{"formula": "[Zr(CH4N2O)(OH)4(H2O)](aq)", "case": "octahedral, singlet, ligand bound by 1 carbonyl O; ligand, in any protonation state: urea", "xc": "B3LYP-D4/C-PCM with 12 explicit outer waters", "mean bond length from Zr to the ligand's carbonyl O [Å]": 2.305, "⟨r(Zr–OOH)⟩ [Å]": 2.049, "mean Zr–O(water) bond distance [Å]": 2.330, "number of hydrogen bonds donated to outer-sphere water molecules": 7, "number of hydrogen bonds donated to the solute by outer-shell water molecules": 5}